Simulation summary

Crystal & Case & Theory & Remark & Gas-phase electronic part of the Gibbs energy barrier at 25 °C [kJ/mol] & Continuum solvation part of the Gibbs energy barrier at 25 °C [kJ/mol] & Zero-point part of the Gibbs energy barrier at 25 °C [kJ/mol] & Thermal enthalpy part of the Gibbs energy barrier at 25 °C [kJ/mol] & Entropic (-TΔS) part of the Gibbs energy barrier at 25 °C [kJ/mol] \\
\hline
the aqueous cleavage of the Si-O bond of Si(OH)-O at a corner of the cube Si8O12, whose other corners bear H (a cluster model of SiO2) by HF with H3O⁺ & 3 further explicit waters, etchant at 1 mol/L, its parts already together, associative path & ωB97M-V/SMD//B3LYP-D4 & this method missed its lab check & 22.4 & -23.9 & 14.2 & -0.7 & 59.5 \\
the aqueous cleavage of the Zr-O bond of Zr(OH)2F-OZr(OH)3 (a cluster model of ZrO2) by HCl & 3 further explicit waters, etchant at 1 mol/L, its parts already together, a path on which the metal first binds the new group & ωB97M-V/SMD//B3LYP-D4 & this method missed its lab check; the metal has fewer neighbors than in many solids, so may react far more easily than its film; the metal may hold too few waters; ωB97M-V's barriers on metals are below measured ones; forms with a further bridge, which can be much lower, were left out & 25.7 & 34.8 & -7.3 & -1.8 & 3.0 \\
the aqueous cleavage of the Ge-Ge bond of Ge(OH)2F-GeH3 (a cluster model of germanium) by water & 3 further explicit waters, in pure water, associative path & ωB97M-V/SMD//B3LYP-D4 & this method missed its lab check; ωB97M-V's barriers for Ge and SiGe are far above those from measured etch rates & 117.2 & 1.8 & -0.4 & -1.8 & 46.8 \\
hydrolytic cleavage of the zirconium–oxygen bond of the ZrO2 model compound Zr(OH)3-OZr(OH)3 by H2O in an aqueous medium & hydrolysis in pure H₂O, 6 explicit waters in addition to the reactants & ωB97M-V/SMD//B3LYP-D4 & this method missed its lab check; the metal has fewer neighbors than in many solids, so may react far more easily than its film; the metal may hold too few waters; ωB97M-V's barriers on metals are below measured ones; forms with a further bridge, which can be much lower, were left out & 40.9 & 4.8 & -4.3 & -2.7 & 7.6 \\
aqueous oxidation of the Si-P bond of Si(OH)3-PH2 (a cluster model of phosphorus-doped silicon) by H2O2 & stepwise oxidative pathway, 1 M etchant, 3 added explicit waters & ωB97M-V/SMD//B3LYP-D4 & this method missed its lab check; a lower path may exist & -14.9 & 63.7 & 7.1 & -5.4 & 63.3 \\
rupture of the silicon–oxygen bond of the low-k organosilicate model compound Si(CH3)(OH)2-OSiH3 by H3PO4 in an aqueous medium & microsolvated by 2 extra waters, 1 mol/L etchant, associative route & ωB97M-V/SMD//B3LYP-D4 & this method missed its lab check & -24.3 & 50.1 & 1.1 & -0.3 & 52.8 \\
Si–Si bond scission by OH⁻ in water for the silicon model cluster SiH2(SiH3)–SiH3 & microsolvated by 6 extra waters, 1 mol/L etchant, associative route & ωB97M-V/SMD//B3LYP-D4 & this method missed its lab check & -53.4 & 49.1 & 10.6 & 1.5 & 47.6 \\
aqueous cleavage of the Si-H bond of Si(OSiH3)2(SiH3)-H (a cluster model of silicon's native oxide) by HF with H3O⁺ & microsolvated by 3 additional H2O, c(preassociated etchant) = 1 mol/L, associative path & ωB97M-V/SMD//B3LYP-D4 & this method missed its lab check & 32.3 & -16.6 & 7.5 & -1.9 & 62.2 \\
the aqueous oxidation of the Si-Si bond of SiH2(OH)-SiH3 (a cluster model of silicon) by H2O2 with NH3 & 3 further explicit waters, etchant at 1 mol/L, its parts already together, multistep oxidation & ωB97M-V/SMD//B3LYP-D4 & this method missed its lab check & 16.0 & -32.5 & 11.8 & -2.4 & 58.2 \\
Si–N bond cleavage by aqueous HF2⁻ in the silicon nitride cluster model Si(OH)3-NH2 & microsolvated by 2 extra waters, 1 mol/L etchant, associative route & ωB97M-V/SMD//B3LYP-D4 & this method missed its lab check; ωB97M-V's Si-N barriers are far below those from measured etch rates & 40.1 & -71.7 & 20.3 & -2.9 & 53.5 \\
the aqueous cleavage of the Si-N bond of Si(NHSiH3)2(NH2)-NHSiH3 (a cluster model of silicon nitride) by HF2⁻ with NH4⁺ & 3 further explicit waters, etchant at 1 mol/L, its parts already together, associative path & ωB97M-V/SMD//B3LYP-D4 & this method missed its lab check; probably overstates the barrier, as another protonated group would leave first; ωB97M-V's Si-N barriers are far below those from measured etch rates & 26.9 & 28.9 & -11.1 & -2.5 & 5.2 \\
oxidation of the Si–Ge bond in the SiGe cluster model SiH2(GeH3)-GeH3 by HO2⁻ in water & stepwise oxidative pathway, 1 M etchant, 2 added explicit waters & ωB97M-V/SMD//B3LYP-D4 & this method missed its lab check; ωB97M-V's barriers for Ge and SiGe are far above those from measured etch rates & -101.7 & 97.9 & 5.5 & -0.6 & 52.8 \\
Hf-O bond-breaking reaction in aqueous etching of Hf silicate by the F⁻ ion (cluster model Hf(OSiH3)2(OH)-OSiH3) & 3 additional explicit H₂O, etchant at 1 mol L⁻¹, path starting with binding of the new group at the metal center & ωB97M-V/SMD//B3LYP-D4 & this method missed its lab check; the metal has fewer neighbors than in many solids, so may react far more easily than its film; the metal may hold too few waters; ωB97M-V's barriers on metals are below measured ones; forms with a further bridge, which can be much lower, were left out & 59.5 & 1.4 & -1.2 & -2.6 & 6.2 \\
breaking of the Si-O bond in a cluster model of SiO2, Si(OSiH3)(OH)2-OH, on reaction with H2F3⁻ in the aqueous phase & microsolvated by 3 extra waters, 1 mol/L etchant, associative route & ωB97M-V/SMD//B3LYP-D4 & this method missed its lab check & -89.4 & 64.2 & 13.7 & -1.1 & 58.1 \\